First-principles data

Formula & Space group & Case & Method & Remark & Result \\
\hline
Lu₃FeO₆ & Cmc2₁ & - & r²SCAN & - & volume per atom 12.6 A^3/atom \\
La₂Cu₄P₃ & I4̄m2 & - & HISS+SOC & - & volume per atom 18.2 A^3/atom \\
EuAgSeF & P4/nmm & - & PBEsol+SOC & - & net magnetization 1.73 μ_B/atom \\
Hf₂Ir₂Co₂ZnIn & P4̄m2 & - & BLYP & doubtful: it includes the strain energy of another functional's geometry & E_form -0.44 eV/atom \\
MnFePt₂Ni₄ & P4̄m2 & - & N12 & - & computed bandgap 0.00 eV \\
RhNiPt₂Al₄ & Imm2 & -2.4% [010] uniaxial strain, lateral dimensions fixed & PBEsol & - & near-Fermi-level density of states (DOS, window half-width ≈ 0.4 eV) 0.413 states/eV per atom \\
ordered GaTe₀.₅Se₀.₅ & P6₃mc & - & HSE06+D3 & - & lowest zone-centre optic mode frequency (negative when imaginary) 15.32 cm-1 \\
MgHg₄Se₂Te₃ & I4̄m2 & - & LDA & - & E_form -0.28 eV/atom \\
RbKPb₂Bi₂ & P3m1 & - & r²SCAN & - & E_form -0.37 eV/atom \\
B6As5Sb & Cm & +2% biaxial strain in the (001) plane & GLLB-SC & - & directionally averaged hole effective mass (harmonic mean) 0.230 m_0 \\
Ca2CPNIBr & Pm & - & PBEsol & - & E_form -1.10 eV/atom \\
Fr3HCl2 & P-3m1 & - & PET-MAD-S 1.6+D3(BJ) (machine-learned potential) & - & arithmetic mean of the Voigt and Reuss shear moduli 6.38 GPa; Young's modulus (Voigt–Reuss–Hill average) 16.56 GPa; elastic stiffness constant C11 22.01 GPa; elastic stiffness constant C12 9.20 GPa; elastic stiffness constant C13 9.13 GPa; elastic stiffness constant C33 24.21 GPa \\
S (elemental sulfur) & I4/mmm & - & HSE06+D3(BJ) & - & near-Fermi-level density of states (DOS, window half-width ≈ 0.2 eV) 0.189 states/eV per atom; mean Fermi speed 14.83 10⁵ m/s \\
Pd₇Ge & Fm3̄m & - & PBEsol & - & bulk modulus 199 GPa \\
NiPtCuAl₃ & Pmm2 & at 5 GPa & PET-OMat-S (machine-learned potential) & - & volume per atom 15.6 A^3/atom \\
URh₂Si₂ & I4/mmm & +2.4% (110) biaxial strain & HSE06 & - & net magnetization 0.00 μ_B/atom \\
Ca₂CN₂H₂ & P3̄m1 & - & HSE06 & - & bulk modulus 58 GPa \\
Cd₂BiSbO₆ & R3̄ & - & MACE-MPA-0 (machine-learned potential) & - & volume per atom 14.2 A^3/atom \\
Ta₄MoSi₃C₈ & P3m1 & - & mBEEF & - & E_form 0.12 eV/atom \\
Pb₄Zn₂S₃Te₃ & P3m1 & at 3 GPa & PBEsol & - & average electron effective mass 0.63 m_0 \\
CsRb₃Cd₄O₂S₄ & P1 & - & GW (G0W0 from r²SCAN) & - & computed bandgap 2.83 eV \\
CsRbNaYCl₆ & F4̄3m & -0.8% (001) biaxial strain & HSE06 & - & computed bandgap 6.55 eV \\
Ti6Al2O & P-3m1 & - & LDA & doubtful: it includes the strain energy of another functional's geometry & E_form -0.94 eV/atom \\
IrSb & P6₃mc & - & r²SCAN & - & ρ_calc 10.50 g/cm³; average nearest-neighbor distance 2.533 Å; lattice parameter along the a axis 3.919 Å; unit-cell edge length c 7.467 Å; minimum pair distance r_min around Ir sites 2.533 Å \\